Simulation summary

r2SCAN run on low-density a-InGaZnO4 model with ρ = 5.53 g·cm⁻³, O atom (bonded to 2 In and 1 Ga; 3.79 Å from the defect) at an O vacancy holding one H (charge -1; as H on metal; the missing O was bonded to 4 In; nearest metals In at 1.9 Å, In at 2.0 Å, In at 2.5 Å, In at 2.7 Å and Ga at 3.6 Å) (remark: such values missed their lab check; a learned potential made the glass; metals trap two of the electrons, and in HSE06 such forms are almost never as stable as charge +1; includes a lasting rearrangement of the glass) finished: quadrupole coupling C_Q of ¹⁷O = 6.74 MHz, field-gradient asymmetry η = 0.28